{"compound": "orthorhombic Sn2InTe2I(100) surface", "space_group": "No. 63", "method": "r2SCAN+rVV10", "specific surface energy [J m⁻²]": 0.3}
{"compound": "rhombohedral Ir2Ca3(01-15) surface", "space_group": "No. 148", "method": "r2SCAN", "specific surface energy [J m⁻²]": 0.7}
{"compound": "orthorhombic WTa(001) surface", "space_group": "No. 65", "method": "r2SCAN", "specific surface energy [J m⁻²]": 3.1}
{"compound": "Cd3ZnTe4", "space_group": "Pmn21", "system": "(110) surface", "method": "r2SCAN+rVV10", "specific surface energy [J m⁻²]": 0.3}
{"compound": "tetragonal Ta3Lu2Ba6TlO18(110) surface", "space_group": "No. 87", "method": "r2SCAN", "specific surface energy [J m⁻²]": 1.1}
{"compound": "monoclinic Al2Zn4AgLiO8(320) surface", "space_group": "No. 6", "method": "r2SCAN", "specific surface energy [J m⁻²]": 1.0}
{"compound": "Ti2GeSi3", "space_group": "Amm2", "system": "(100) surface", "method": "r2SCAN", "specific surface energy [J m⁻²]": 1.4}
{"compound": "monoclinic HfC2N4(10-1) surface", "space_group": "No. 15", "method": "r2SCAN", "specific surface energy [J m⁻²]": 0.4}
{"compound": "orthorhombic PbGaTlHf4N2(010) surface", "space_group": "No. 31", "method": "r2SCAN", "specific surface energy [J m⁻²]": 0.4}
{"compound": "monoclinic Sb4TeSe5(001) surface", "space_group": "No. 10", "method": "r2SCAN+rVV10", "specific surface energy [J m⁻²]": 0.2}
{"compound": "tetragonal NbCsTeO6(111) surface", "space_group": "No. 91", "method": "r2SCAN", "remark": "may be polar", "specific surface energy [J m⁻²]": 1.1}
{"compound": "hexagonal IrLiAsP(10-12) surface", "space_group": "No. 186", "method": "r2SCAN", "specific surface energy [J m⁻²]": 1.0}
{"compound": "orthorhombic UZnO4(010) surface", "space_group": "No. 60", "method": "r2SCAN", "specific surface energy [J m⁻²]": 0.9}
{"compound": "Cu2BeSnTe4", "space_group": "I-4", "system": "(123) surface", "method": "r2SCAN+rVV10", "remark": "may be polar", "specific surface energy [J m⁻²]": 0.6}
{"compound": "hexagonal AgBa2Li2AsTe2(10-14) surface", "space_group": "No. 186", "method": "r2SCAN+rVV10", "remark": "may be polar", "specific surface energy [J m⁻²]": 0.7}
{"compound": "Ti2Pt2PbSn", "space_group": "P-4m2", "system": "(112) surface", "method": "r2SCAN+rVV10", "specific surface energy [J m⁻²]": 1.9}